First-principles data

Compound; Symmetry; System; Method; Remark; Result
NiBrI; R3m, no. 160; -; PBE+D3(BJ); -; largest spin moment on one atom 1.258 μB
scandium yttrium nitride (ScYN2); P4/mmm, no. 123; (110) facet, d_slab = 11.7 Å; PBEsol; -; work function 3.26 eV
WMo2S4TeSe; -; nanosheet; PBE+rVV10L; doubtful; electron affinity 3.56 eV
aurostibite (AuSb2); -; (001) facet, d_slab = 6.8 Å; PBE; doubtful: the cells may differ in a second way, such as a distortion that only some of them made, so their differences needn't come from the stated change; density of states within about 0.2 eV of the Fermi level 0.653 states/eV per atom